DFT results

We ran LAK on r²SCAN geometries on an O atom (bonded to 2 In, 1 Ga and 1 Zn; 3.77 Å from the defect) at interstitial H (charge +1; as a hydroxyl; nearest metals Ga at 2.3 Å, Ga at 2.3 Å, Zn at 2.7 Å, In at 2.8 Å and Zn at 3.0 Å) in amorphous 2:1:2 indium-gallium-zinc oxide (remark: such values missed their lab check; a learned potential made the glass; the sign means little, as η is near 1) and found that its electric quadrupole coupling constant C_Q of the O-17 nucleus is -2.20 MHz. When an isolated system of one neutral magnesium atom and one neutral tin atom (zero of energy at infinitely separated atoms, lowest electronic state obtained) is calculated with scalar-relativistic MP2 (remark: not checked against measurements; less sure, as one determinant describes the pair poorly), the interaction energy ΔE_int at 0.8 Å is 263.8 eV. When a Si dangling bond (backed by two Si and one Ge, a centre of the Pb family) near the interface of SiO₂ on fully strained Si₀.₅Ge₀.₅(001) (a∥ = a_Si) (0.9 Å from interface 1 on the Si₀.₅Ge₀.₅ side) is calculated with TASK (remark: one site in one model; the same calculation in HSE06 failed its lab check on Si and SiC), the effective U for charge state 0 is 0.65 eV. When a Cl atom (bonded to Si of the surface) of reacted MoOCl4 (split into Cl3MoO (on Ni and Si) and Cl (on Si)) on clean NiSi(010) (Pnma setting, b the shortest axis) (areal coverage of 0.89 per square nanometer) is calculated with r²SCAN ΔSCF on r²SCAN+rVV10 geometries (remark: not checked against measurements; the thin slab distorts; the surface is metastable, as it has a lower form; other products may be lower), the Cl 2p3/2 binding energy shift relative to Cl bonded to Mo in gas-phase MoOCl₄ (work function of the adsorbate-free surface added) is -2.69 eV, the initial-state term of ΔEB(Cl 2p3/2) relative to Cl attached to Mo in MoOCl₄ gas, after adding the work function Φ of the adsorbate-free surface is -0.80 eV and the final-state term of ΔBE(Cl 2p3/2) vs. Cl bonded to Mo in gas-phase MoOCl₄, after adding the work function Φ of the adsorbate-free surface is -1.89 eV. When Pbcn-phase HfO₂ (film constrained in plane to the (011) net of the polar phase, biaxially strained by +1%, in its own energetically favored orientation) is calculated with DFT-r2SCAN (remark: not checked against measurements), the pseudocubic short-axis length is 4.863 Å, the intermediate pseudo-cubic cell parameter is 5.299 Å and the largest of the three pseudocubic cell lengths is 5.593 Å. We ran r²SCAN+rVV10 on Pt_1 on Co(0001) (remark: this method missed its lab check on barriers) and found that its activation energy for adatom hopping along the easiest direction is 0.091 eV. When Bi₂CoHf₆ (P-62m) (r2SCAN-optimized geometry) is calculated with r²SCAN + Boltzmann transport with a constant mean free path (remark: this method missed its lab check; so anisotropic that a polycrystal's value can lie far from the mean), the single-band carrier concentration at 295 K from the absolute value of the mean RH is 0.571 ×10²² cm⁻³. We ran RPBE//rev-vdW-DF2 on the reaction RuCp2* → Ru(cyclo[CCHCHCHCH])(Cp)* + H* on Ru(0001) precovered with 3.8 NH per nm² (1.59 nm² surface supercell) (remark: any barrier to entering the layer is left out) and found that its TS energy vs. gas-phase reactant is 1.18 eV. When NO adsorbed on hydroxylated rutile SnO2(110), with 4.7 terminal OH and 4.7 bridging OH per nm² (coverage 0.78 per nm², intact) is calculated with RPBE-D3//r²SCAN+rVV10 (remark: not checked against measurements; the gap nearly closes, so it's sensitive to the cell and method; depends on the slab's thickness), the adsorption energy E_ads (negative = exothermic) is -0.22 eV. When the gas-phase dissociative ionization e⁻ + AlMe2(OSiMe3) → AlMe2⁺ + OSiMe3 + 2 e⁻ is calculated with B2GP-PLYP-D3(BJ)//ωB97X-D3(BJ) (remark: not checked against measurements), the thermochemical threshold at 0 K is 12.04 eV. We ran HISS on a-In-Zn-O (In:Zn = 1:1) containing an H_i defect (EF = E_CBM, μ = ½E(H₂)) (remark: a learned potential made the glass; the activation energy is too high, to judge by measurements) and found that its SD over samples of E_f,min + Em,LR, q = +1 is 0.13 eV. We ran HSE06 on r²SCAN geometries on a Zn atom (neighbours O at 1.92, 1.93, 1.96 and 1.97 Å; nearest metal Zn at 2.79 Å; 3.03 Å from the defect) at interstitial H (charge 0; as H on metal; nearest metals Zn at 1.7 Å, Zn at 1.8 Å, Zn at 2.1 Å, Zn at 3.0 Å and Zn at 3.1 Å) in non-crystalline In-Zn oxide of metal composition In:Zn = 1:5 (remark: a learned potential made the glass; the structure isn't a minimum in HSE06; this form is never the stable one in HSE06) and found that its s-like net spin within the atom's PAW radius is -0.002 electrons, its p-orbital spin population in the atom's PAW sphere is -0.003 electrons and its local d spin magnetization in the PAW sphere is 0.008 electrons. We ran HSE06 (relaxed in HSE06) + transition-state theory with r²SCAN prefactors on a-In-Zn-O (In:Zn = 1:3) containing an H_i defect (153-atom cell, configuration 6) (remark: a learned potential made the glass; the activation energy is too high, to judge by measurements) and found that its activation energy of the defect's diffusivity at charge +1, 100 to 400 °C is 1.53 eV and its log10 of the diffusion prefactor in cm²/s (charge +1, 100 to 400 °C) is -1.3. We ran DFT-r2SCAN on Al on Ga's site next to interstitial H in beta-Ga2O3 (C2/m) (charge +1, on the Ga site with 6 O at 1.94 to 2.08 Å) (remark: such values missed their lab check) and found that its average change in oxygen 1s binding energy from its perfect-crystal value for 2 atoms 3.8 Å from the defect center (initial-state approximation) is 0.46 eV, its O 1s XPS binding energy shift from the pristine host (initial-state approximation, one atom 4.6 Å away from the defect center) is 0.54 eV and its O 1s XPS binding energy shift from the pristine host (initial-state approximation, one atom 4.9 Å away from the defect center) is 0.41 eV. When an O atom (bonded to 1 Ga and 2 Zn; 3.26 Å from the defect) at an O vacancy (charge 0; the missing O was bonded to 1 Ga and 2 Zn; nearest metals Ga at 1.6 Å, Zn at 1.6 Å, Zn at 1.7 Å, Zn at 3.2 Å and Ga at 3.3 Å) in amorphous Ga-Zn oxide (Ga:Zn = 1:5) is calculated with HSE06 on r²SCAN geometries (remark: such values missed their lab check; a learned potential made the glass; the sign means little, as η is near 1), the electric quadrupole coupling constant C_Q of the O-17 nucleus is 4.92 MHz. We ran optB88-vdW on rev-vdW-DF2 geometries on an ordered monolayer of the carboxylic acid C5H10O2 (R-COOH → RCOO* + ½ H2, R = butyl) on unmodified gold (111) (surface density 3.92 molecules per nm², 2 in each cell) (remark: not checked against measurements; without the herringbone reconstruction) and found that its monolayer formation energy per molecule from the uncoated substrate and the vapor (negative values favorable) is -0.23 eV. We ran ωB97M-V/C-PCM//B3LYP-D4 on the aqueous cleavage of the Si-C bond of Si(OH)3-C≡CH (a cluster model of a low-k film, as made or after a plasma) by HF2⁻ (1 M etchant, 3 more waters treated explicitly, associative channel) (remark: this method missed its lab check) and found that its Gibbs free energy of the product complex relative to the separated reactants at 25 °C is -62.3 kJ/mol. We ran RPBE on O on N's site next to a vacancy of N in rock-salt ZrN (Fm-3m) (in the lowest form on its migration path) (remark: a rival form or path lies close; not checked against measurements) and found that its lowest principal elastic dipole moment (positive sign: defect expands the lattice) is 0.8 eV, its intermediate principal elastic dipole component (sign convention: positive = expansive) is 1.3 eV and its highest principal component of the elastic dipole tensor, P_max (positive for expansion of the host) is 1.5 eV. When a proton attached to N at the 180° (10-10) domain boundary in wurtzite-type AlN (IDB* boundary (zigzag), defect carrying charge +1, sheet density of one defect per 93 Å², wall translated with a flat profile) is calculated with HSE06 on r²SCAN+rVV10 geometries (remark: not checked against measurements; the defect partly reverses its neighbours; uncorrected for its images' field, which can attract the wall), the barrier to the wall stepping through the defect in the more favorable direction is 2.473 eV, the activation energy for the domain wall to step through the defect (harder direction) is 3.230 eV, the overall energy barrier for the domain wall to pass the defect, easier direction is 3.642 eV and the highest overall energy barrier for domain-wall motion past the defect in the harder direction is 3.667 eV. When a Hf atom (in C2H8AlHfO3; bonded to 3 O, and to 2 O of the surface) of the adsorbed product of the step Hf-O-H* + AlMe3 → Hf-O-AlMe2* + CH4 (earlier: HfCl4 binds at O-H and loses Cl as HCl, then H2O replaces the grafted group's Cl with OH, releasing HCl (three times)) on (101) surface of α-cristobalite SiO₂ with a single-silanol density of 4.9 nm⁻² (areal coverage of 0.61 per square nanometer) is calculated with PBEsol ΔSCF on r²SCAN+rVV10 geometries (remark: not checked against measurements; the product may have lower forms; less sure for a transition metal in a compound), the Hf 4f7/2 chemical shift referenced to the hafnium atom bonded to 4 Cl in the free HfCl₄ molecule is -1.34 eV. When the aqueous cleavage of the Si-Si bond of SiH2(OH)-SiH2CH3 (a cluster model of carbon-doped silicon) by water (in neat water with 3 additional explicit waters, direct route without adduct formation) is calculated with ωB97M-V/SMD//B3LYP-D4 (remark: this method missed its lab check), the Eel(reactant complex) − Eel(separated reactants) is -30.3 kJ/mol, the electronic energy of the transition state relative to the separated reactants (Si-O forms, Si-Si breaks and 4 H transfers) is 88.7 kJ/mol and the electronic energy of the product complex relative to the isolated reactants is -133.2 kJ/mol. We ran DFT-PBEsol on the band of the Si-N stretch of NH2 bonded to Si (mixed with the motion of the slab's own bonds; 3 modes per cell) at the reacting site after the step N-H* + MoF6 → N-MoF5* + HF on NH₂/NH-terminated β-Si₃N₄(0001) (6.0 NH₂ nm⁻², 6.0 NH nm⁻²) (1.5 nm² supercell) (remark: such values missed their lab check in r2SCAN+rVV10; the product may have lower forms) and found that its intensity-weighted average harmonic wavenumber is 842 cm⁻¹. When the decomposition of adsorbed Ti(cyclo[CCHCHCHCHCH]) to an adsorbed titanium atom and adsorbed cyclo[CCHCHCHCHCH] on the TiN(100) surface terminated by both nitrogen and titanium is calculated with optB88-vdW//rev-vdW-DF2 (remark: this method puts whole depositions too far uphill), the energy of reaction with all species adsorbed separately is 1.65 eV. We ran harmonic transition-state theory on RPBE//rev-vdW-DF2 on *SiH₃N(C(CH₃)(NCH₃))(CH₃) → *Me-amd + *SiH₃ over Ir(111) (Me-amd: N,N'-dimethylacetamidinate) (remark: it probably has a faster way to split; only an estimate, as no saddle converged; a reactant or product has no intact minimum) and found that its log10(k_rev/s⁻¹) at 300 °C, per site at unit coverages is 2.8. When an adlayer of CH3O on Si-terminated NbSi2(10-12) (1.53 nm² cell) is calculated with rev-vdW-DF2, the Φ(θ = 0.7 nm⁻²) is 4.52 eV, the layer-averaged Bader charge of the adsorbates at a surface density of 0.7 nm⁻² is -0.79 e, the Φ(θ = 2.6 nm⁻²) is 3.58 eV, the layer-averaged Bader charge of the adsorbates at a surface density of 2.6 nm⁻² is -0.82 e, the Φ(θ = 3.9 nm⁻²) is 3.12 eV and the layer-averaged Bader charge of the adsorbates at a surface density of 3.9 nm⁻² is -0.83 e. When a single gas-phase pair of neutral Mg atoms (zero of energy at infinitely separated atoms, lowest electronic state obtained) is calculated with scalar-relativistic LDA (remark: not checked against measurements), the interaction energy ΔE_int at 0.1 Å is 10760.4 eV, the interaction energy ΔE_int at 0.125 Å is 7555.8 eV, the interaction energy ΔE_int at 0.15 Å is 5585.3 eV, the interaction energy ΔE_int at 0.2 Å is 3336.3 eV, the interaction energy ΔE_int at 0.25 Å is 2117.6 eV and the interaction energy ΔE_int at 0.3 Å is 1402.1 eV. We ran ωB97X-D3(BJ) on gas-phase ligand exchange between RuF₅ and AlH(CH₃)₂ to form RuHF₄ and Al(CH₃)₂F and found that its Ru-H distance (new bond, first product) is 1.55 Å, its Ru-H Mayer BO (bond formed, product 1) is 0.93, its Hirshfeld atomic charge of ruthenium in product 1 is 0.88 e, its length of the newly formed Al–F bond in the second product is 1.67 Å, its Mayer bond order (MBO) of the newly formed Al–F bond in the second product is 1.06 and its Hirshfeld charge of the aluminum atom in the second product is 0.65 e. We ran DFT-HSE06 on free-standing 1T-SnS₂ monolayer with In at the Sn site (remark: such sites, shapes and spins missed their lab check) and found that its net magnetic moment from spin at q = +2 is 1 Bohr magnetons, its d(In–S) to the nearest neighbour at q = +2 is 2.47 Å, its Bader net charge on indium in charge state +2 is 1.35 e, its net magnetic moment from spin at q = +1 is 0.0 Bohr magnetons, its d(In–S) to the nearest neighbour at q = +1 is 2.54 Å and its Bader net charge on indium in charge state +1 is 1.43 e. We ran transition-state theory on HSE06-D3(BJ)//r²SCAN+rVV10 on MoCl5 adsorbed on a full inhibitor layer of 1,3-diisopropylimidazol-2-ylidene (bound by IiPr → IiPr*; 0.9 per nm²) on a-Al₂O₃ slab with 7.2 surface OH per nm² (surface cell area 1.11 nm², p = 10 Pa) (remark: not checked against measurements; one patch of a glass that a learned potential made; the slab has a lower form; with estimated vibrations) and found that its log10 of the equilibrium fractional coverage of the molecular (non-dissociated) precursor state at 400 °C, ignoring its reactions is -0.2. When removal of one neutral fluorine atom from C₂F₃I⁺ in vacuum to leave CF₂CI⁺ (parent molecule: trifluoroiodoethylene) is calculated with ωB97M-V//ωB97X-D3(BJ) (remark: not checked against measurements), the ΔE_diss(0 K) is 4.57 eV. When the reaction RuO4 → RuO3* + O* at a full inhibitor layer of acetylacetone (enol) (bound by Hacac → C5H7O2* + ½ H2; 2.7 per nm²), less one molecule per cell, on bare Cu(111) slab (1.48 nm² surface unit cell) is calculated with rev-vdW-DF2//r²SCAN+rVV10 (remark: not checked against measurements), the apparent activation energy relative to the separated reactants is -2.29 eV, the energy barrier with respect to the adsorbed state is 0.67 eV, the ΔETS, inhibited minus uninhibited surface, each at its best site is -0.50 eV and the reaction energy from the separated reactants to the adsorbed products is -2.36 eV. When the reaction Si-C + NH3 → Si-NH2 + H-C of one molecule with one Si-C bond in a-SiCN:H (21 at.% H, Si₄₆N₃₂C₂₆H₂₈) (at one 1.92 Å bond picked for a low transition state, with the attacked Si bonded to 1 H, 1 N and 2 C, and the leaving C to 1 H and 3 Si at angles of 97°, 112° and 133° to the bond) is calculated with r²SCAN on r²SCAN+rVV10 geometries (remark: barely checked against measurements; the glass is a bond-switching model; this glass's gap and easiest reactions may be those of defects; probably about 0.2 eV too low, to judge by coupled cluster on molecules), the ΔE‡ (relative to the separated gas molecule and glass) is 0.87 eV and the ETS − E(lowest state of the molecule beside the bond) is 1.06 eV.